| Compound | Symmetry | Method | Elastic constant C44 [GPa] | Poisson's ratio (Hill average) | Longitudinal speed of sound in a polycrystal [km/s] | Transverse speed of sound in a polycrystal [km/s] | Elastic Debye temperature [K] |
|---|---|---|---|---|---|---|---|
| Hg5STe4 | R3m | PET-OMat-S (machine-learned potential) | 12.20 | 0.324 | 2.660 | 1.357 | 138.5 |